First-principles data

* CrNbO4(100) in I-4m2, 7.7-Å-thick slab: MACE-MPA-0 (machine-learned potential) surface energy 0.75 J/m²
* alpha-cristobalite-like CO2(100) in P4_12_12, 4.0-Å-thick slab: r2SCAN surface energy -0.67 J/m²
* CoPtSi4 in R-3m, (11-20) surface, 3.9 Å film: PBE surface energy 1.33 J/m²
* HfTiSi2 in P21/m, (010) surface, 7.4 Å film: optB88-vdW (remark: doubtful: it includes the strain energy of another functional's geometry) surface energy 1.98 J/m²
* NaCrSe2(11-20) in R-3m, 5.6-Å-thick slab: r2SCAN surface energy 0.81 J/m²
* Li3InGa(11-20) in R3m, 4.5-Å-thick slab: PBEsol surface energy 0.70 J/m²
* InGaSb2 in Cm, (010) surface, 5.8 Å film: PBEsol (remark: doubtful: it includes the strain energy of another functional's geometry) surface energy 0.33 J/m²
* BN(110) in F-43m, 19.1-Å-thick slab: RPBE (remark: doubtful: it includes the strain energy of another functional's geometry) surface energy 2.85 J/m²
* orthorhombic BaI2(001) in Pnma, 21.1-Å-thick slab: r2SCAN (remark: doubtful: it includes the strain energy of another functional's geometry) surface energy 0.18 J/m²
* ordered TiPtGe0.5Si0.5(11-20) in R3m, 4.2-Å-thick slab: PBEsol surface energy 2.09 J/m²
* Ta3N5(001) in Cmcm, 5.2-Å-thick slab: PET-OMat-S (machine-learned potential) surface energy 1.79 J/m²
* ordered Cd0.2Zn0.8Se(100) in I-4m2, 6.2-Å-thick slab: MACE-MPA-0 (machine-learned potential) surface energy 0.32 J/m²
* ordered In0.6Al0.4P0.6As0.4(11-20) in R3m, 4.1-Å-thick slab: r2SCAN+D4 (remark: doubtful: it includes the strain energy of another functional's geometry) surface energy 0.65 J/m²
* Ta in Im-3m, (110) surface, 4.7 Å film: LDA (remark: doubtful: it includes the strain energy of another functional's geometry) surface energy 2.65 J/m²; vs experiment: Ta (Im-3m): mean surface energy 2.5 J/m² (solid-vapor, at the melting point)
* NaGeN(11-20) in P6_3mc, 6.2-Å-thick slab: PBE surface energy 0.77 J/m²
* B19 MoIr in Pmma, (100) surface, 11.1 Å film: r2SCAN+rVV10 (remark: doubtful: it includes the strain energy of another functional's geometry) surface energy 3.06 J/m²
* TaW(100) in Cmmm, 8.0-Å-thick slab: MACE-MPA-0 (machine-learned potential) surface energy 3.25 J/m²
* Sn2CSi(11-20) in P3m1, 7.8-Å-thick slab: SevenNet-l3i5 (machine-learned potential) surface energy 0.60 J/m²
* ordered Mg0.5Zn0.5O(11-20) in P3m1, 6.5-Å-thick slab: PBEsol surface energy 1.23 J/m²
* Mg5ZnO6(010) in Cmmm, 19.0-Å-thick slab: MACE-MPA-0+D3(BJ) (machine-learned potential) surface energy 1.17 J/m²
* MgGeN2(10-10) in R-3m, 3.4-Å-thick slab: PBEsol surface energy 2.38 J/m²
* ordered PbS0.8Se0.2(100) in I4/mmm, 4.2-Å-thick slab: LDA surface energy 0.35 J/m²
* RuRh5(100) in C2/m, 11.3-Å-thick slab: PBE (remark: doubtful: it includes the strain energy of another functional's geometry) surface energy 2.29 J/m²
* L12 AuCu3(111) in Pm-3m, 8.6-Å-thick slab: PBEsol surface energy 1.42 J/m²